* SrYIr4 in F-43m: GGA-PBEsol unscreened plasma energy averaged over polarisation directions 3.333 eV, direction-averaged ρλ 12.98 10⁻¹⁶ Ω m², Poisson's ratio (Hill) 0.338, polycrystalline P-wave velocity 4.434 km s⁻¹, polycrystalline transverse sound velocity 2.195 km s⁻¹, Debye temperature from elastic wave velocities 279.8 K
* AgNPtSr₂ in P4/mmm, No. 123: r2SCAN meta-GGA (remark: doubtful) unscreened plasma energy averaged over polarisation directions 3.862 eV, free-carrier plasma energy in the c direction 4.941 eV
* Al₂NP in P4̄m2, No. 115, -0.8% uniaxial strain along [100]: GGA-PBEsol unscreened plasma energy averaged over polarisation directions 1.760 eV, direction-averaged ρλ 77.55 10⁻¹⁶ Ω m², E_strain 0.336 meV per atom, uniaxial stress (tension positive) -0.932 GPa
* MgZrCu4 in F-43m: GGA-PBEsol unscreened plasma energy averaged over polarisation directions 2.890 eV, direction-averaged ρλ 22.68 10⁻¹⁶ Ω m², Poisson's ratio (Hill) 0.292, polycrystalline P-wave velocity 5.447 km s⁻¹, polycrystalline transverse sound velocity 2.950 km s⁻¹, Debye temperature from elastic wave velocities 405.8 K
* Cu₄HfIr in F4̄3m, No. 216: GGA-PBEsol unscreened plasma energy averaged over polarisation directions 3.578 eV, direction-averaged ρλ 11.12 10⁻¹⁶ Ω m², Poisson's ratio (Hill) 0.335, polycrystalline P-wave velocity 4.780 km s⁻¹, polycrystalline transverse sound velocity 2.384 km s⁻¹, Debye temperature from elastic wave velocities 339.6 K
* PdPtTe₄ in P3̄m1, No. 164: r2SCAN meta-GGA unscreened plasma energy averaged over polarisation directions 4.395 eV, unscreened plasma energy in the basal plane 4.456 eV, free-carrier plasma energy in the c direction 4.271 eV, direction-averaged ρλ 17.57 10⁻¹⁶ Ω m², resistivity–mean free path product in the basal plane 17.23 10⁻¹⁶ Ω m², (ρλ)_c 18.26 10⁻¹⁶ Ω m²
* Rh₃YZr₂ in P4/mmm, No. 123: GGA-PBEsol unscreened plasma energy averaged over polarisation directions 5.291 eV, unscreened plasma energy in the basal plane 5.322 eV, free-carrier plasma energy in the c direction 5.230 eV, direction-averaged ρλ 9.033 10⁻¹⁶ Ω m², resistivity–mean free path product in the basal plane 8.858 10⁻¹⁶ Ω m², (ρλ)_c 9.405 10⁻¹⁶ Ω m²
* N₂NbV in Imm2, No. 44, +1.2% uniaxial strain along [001]: GGA-PBEsol (remark: doubtful) unscreened plasma energy averaged over polarisation directions 1.678 eV